Within r2SCAN+rVV10, UAsTe (P4/nmm) is found to have an imaginary dielectric function ε2 (interband only) at 3 eV of 11 and an imaginary dielectric function ε2 (interband only) at 5 eV of 9.7. Hf₂PdAl (#129) was studied in r²SCAN, where its imaginary dielectric function ε2 (interband only) at 0.5 eV equals 66, its imaginary dielectric function ε2 (interband only) at 0.75 eV equals 60, its imaginary dielectric function ε2 (interband only) at 1 eV equals 39, its imaginary dielectric function ε2 (interband only) at 1.25 eV equals 25, its imaginary dielectric function ε2 (interband only) at 1.5 eV equals 21 and its imaginary dielectric function ε2 (interband only) at 2 eV equals 18. Within r2SCAN+rVV10, Y₅SbTe₄ (#139) is found to have an imaginary dielectric function ε2 (interband only) at 0.5 eV of 30, an imaginary dielectric function ε2 (interband only) at 0.75 eV of 14, an imaginary dielectric function ε2 (interband only) at 1 eV of 9.1, an imaginary dielectric function ε2 (interband only) at 1.25 eV of 9.6, an imaginary dielectric function ε2 (interband only) at 1.5 eV of 8.2 and an imaginary dielectric function ε2 (interband only) at 2 eV of 4.2. Mg₃TiPd₂ (#227) was studied in r²SCAN, where its imaginary dielectric function ε2 (interband only) at 0.5 eV equals 38, its imaginary dielectric function ε2 (interband only) at 0.75 eV equals 39, its imaginary dielectric function ε2 (interband only) at 1 eV equals 35, its imaginary dielectric function ε2 (interband only) at 1.25 eV equals 41, its imaginary dielectric function ε2 (interband only) at 1.5 eV equals 35 and its imaginary dielectric function ε2 (interband only) at 2 eV equals 25. Within r²SCAN, Hf (Cmcm) is found to have an imaginary dielectric function ε2 (interband only) at 3 eV of 16 and an imaginary dielectric function ε2 (interband only) at 5 eV of 8.4. Within r²SCAN, Ti₅Si₃N (#193) is found to have an imaginary dielectric function ε2 (interband only) at 0.5 eV of 51, an imaginary dielectric function ε2 (interband only) at 0.75 eV of 36, an imaginary dielectric function ε2 (interband only) at 1 eV of 29, an imaginary dielectric function ε2 (interband only) at 1.25 eV of 24, an imaginary dielectric function ε2 (interband only) at 1.5 eV of 24 and an imaginary dielectric function ε2 (interband only) at 2 eV of 20. Within r²SCAN, LuNiGe₂ (#63) is found to have an imaginary dielectric function ε2 (interband only) at 0.5 eV of 40, an imaginary dielectric function ε2 (interband only) at 0.75 eV of 39, an imaginary dielectric function ε2 (interband only) at 1 eV of 31, an imaginary dielectric function ε2 (interband only) at 1.25 eV of 22, an imaginary dielectric function ε2 (interband only) at 1.5 eV of 18 and an imaginary dielectric function ε2 (interband only) at 2 eV of 16. Within r²SCAN, Sr₂Pd₃ZnGa₄ (#115) is found to have an imaginary dielectric function ε2 (interband only) at 0.5 eV of 82, an imaginary dielectric function ε2 (interband only) at 0.75 eV of 52, an imaginary dielectric function ε2 (interband only) at 1 eV of 35, an imaginary dielectric function ε2 (interband only) at 1.25 eV of 27, an imaginary dielectric function ε2 (interband only) at 1.5 eV of 19 and an imaginary dielectric function ε2 (interband only) at 2 eV of 12. Within r²SCAN, LaPd₈Al₄ (#139) is found to have an imaginary dielectric function ε2 (interband only) at 3 eV of 12 and an imaginary dielectric function ε2 (interband only) at 5 eV of 5.6. Within r²SCAN, La₂AgGa₁₀ (#139) is found to have an imaginary dielectric function ε2 (interband only) at 3 eV of 19 and an imaginary dielectric function ε2 (interband only) at 5 eV of 6.0. Within r²SCAN, HfZrPd₂Cu₂Ga₂ (#115) is found to have an imaginary dielectric function ε2 (interband only) at 3 eV of 12 and an imaginary dielectric function ε2 (interband only) at 5 eV of 14. Within r²SCAN, Ca₂Cu₃Zn (#69) is found to have an imaginary dielectric function ε2 (interband only) at 3 eV of 6.4 and an imaginary dielectric function ε2 (interband only) at 5 eV of 2.9. Within r²SCAN, Sc₃O₂Se₂ (#12) is found to have an imaginary dielectric function ε2 (interband only) at 3 eV of 0.93 and an imaginary dielectric function ε2 (interband only) at 5 eV of 7.5. ThPuP₂ (#166) was studied in r²SCAN, where its imaginary dielectric function ε2 (interband only) at 3 eV equals 7.9 and its imaginary dielectric function ε2 (interband only) at 5 eV equals 9.5. SrCa₂Sn₉ (#123) was studied in r²SCAN, where its imaginary dielectric function ε2 (interband only) at 3 eV equals 6.0 and its imaginary dielectric function ε2 (interband only) at 5 eV equals 5.0. Sc₃IrGe₃ (#63) was studied in r²SCAN, where its imaginary dielectric function ε2 (interband only) at 0.5 eV equals 51, its imaginary dielectric function ε2 (interband only) at 0.75 eV equals 28, its imaginary dielectric function ε2 (interband only) at 1 eV equals 22, its imaginary dielectric function ε2 (interband only) at 1.25 eV equals 26, its imaginary dielectric function ε2 (interband only) at 1.5 eV equals 22 and its imaginary dielectric function ε2 (interband only) at 2 eV equals 15. FeCo3 (Immm) was studied in r²SCAN, where its imaginary dielectric function ε2 (interband only) at 3 eV equals 19 and its imaginary dielectric function ε2 (interband only) at 5 eV equals 4.4. Y₅P₄Te (#71) was studied in r²SCAN, where its imaginary dielectric function ε2 (interband only) at 3 eV equals 9.2 and its imaginary dielectric function ε2 (interband only) at 5 eV equals 9.1. Within r²SCAN, Mg3Sn2 (R-3c) is found to have an imaginary dielectric function ε2 (interband only) at 0.5 eV of 1.1, an imaginary dielectric function ε2 (interband only) at 0.75 eV of 1.0, an imaginary dielectric function ε2 (interband only) at 1 eV of 6.8, an imaginary dielectric function ε2 (interband only) at 1.25 eV of 34, an imaginary dielectric function ε2 (interband only) at 1.5 eV of 18 and an imaginary dielectric function ε2 (interband only) at 2 eV of 14. RhPtZn4Si2 (P-6m2) was studied in r²SCAN, where its imaginary dielectric function ε2 (interband only) at 0.5 eV equals 26, its imaginary dielectric function ε2 (interband only) at 0.75 eV equals 9.9, its imaginary dielectric function ε2 (interband only) at 1 eV equals 5.8, its imaginary dielectric function ε2 (interband only) at 1.25 eV equals 8.8, its imaginary dielectric function ε2 (interband only) at 1.5 eV equals 11 and its imaginary dielectric function ε2 (interband only) at 2 eV equals 14. CuTi₄N₃ (#194) was studied in r²SCAN, where its imaginary dielectric function ε2 (interband only) at 3 eV equals 8.1 and its imaginary dielectric function ε2 (interband only) at 5 eV equals 8.3. Within r²SCAN, Sr₂CuS₃ (#71) is found to have an imaginary dielectric function ε2 (interband only) at 3 eV of 2.4 and an imaginary dielectric function ε2 (interband only) at 5 eV of 5.0. Within r²SCAN, HfRhGa2 (Cmcm) is found to have an imaginary dielectric function ε2 (interband only) at 0.5 eV of 32, an imaginary dielectric function ε2 (interband only) at 0.75 eV of 24, an imaginary dielectric function ε2 (interband only) at 1 eV of 20, an imaginary dielectric function ε2 (interband only) at 1.25 eV of 22, an imaginary dielectric function ε2 (interband only) at 1.5 eV of 33 and an imaginary dielectric function ε2 (interband only) at 2 eV of 17. Within r²SCAN, DyCoC₂ (#38) is found to have an imaginary dielectric function ε2 (interband only) at 3 eV of 12 and an imaginary dielectric function ε2 (interband only) at 5 eV of 6.0.